Calculated properties

According to r2SCAN, the calcium gallium nitride Ca3Ga2N4 (#15) has a rms displacement along one axis at 298 K (Ca) of 0.086 Å, a rms displacement along one axis at 298 K (Ga) of 0.066 Å and a rms displacement along one axis at 298 K (N) of 0.077 Å.